DFT results

Within r2SCAN, BaAgCrTe3 in P21/m is found to have a maximum local spin moment of 3.323 μB. iron(II) niobate(001) surface in C2/m (6.0 Å thick film) was studied in LDA+U, where its maximum local spin moment equals 3.672 μB. Within HSE06, the (10-10) surface of CoSnF6 in R-3 (4.5 Å film) is found to have a maximum local spin moment of 2.711 μB. TiBi2FeO6 in R3 was studied in TM, where its maximum local spin moment equals 3.550 μB. Within PBEsol, β-cobalt pyrophosphate(110) surface (10.0 Å thick film) is found to have a maximum local spin moment of 2.578 μB. Within r2SCAN, Be2Nd2SiO7 in P-421m is found to have a maximum local spin moment of 2.680 μB. A 2D slab of CrPS3Te was studied in PBEsol, where its maximum local spin moment equals 2.677 μB. Within PBEsol+SOC, Gd3YSc4O12 in Pm is found to have a maximum local spin moment of 6.740 μB, a maximum absolute m_orb over all atomic sites of 0.017 μB and an alloy formation enthalpy from the Pnma parent compounds GdScO3 and YScO3 of 0.328 meV per atom. Within PBEsol+U, TiMn2O6(10-10) surface in P-31m (12.4 Å thick film) (remark: not the ground state) is found to have a maximum local spin moment of 2.961 μB. Ba3NiGe2O8 in P-3m1 was studied in BEEF-vdW, where its maximum local spin moment equals 1.617 μB. Sb substituting for Cd in Mg2CdZnTe4 in I-42m (1 of 4 replaced) was studied in TASK, where its maximum local spin moment equals 0.329 μB. Mg4MnSTe4 in I-4 was studied in PBEsol, where its maximum local spin moment equals 4.281 μB. Within HISS, CoO8Cl2 in R-3 is found to have a maximum local spin moment of 2.741 μB. Within r2SCAN, Rb2CrH5 in P4/mmm (remark: not the ground state) is found to have a maximum local spin moment of 2.354 μB. Within LDA, Cs3CuF6 in P-1 is found to have a maximum local spin moment of 0.000 μB. LiMnF4(010) surface in P21/c (4.6 Å thick film) was studied in r2SCAN, where its maximum local spin moment equals 3.358 μB.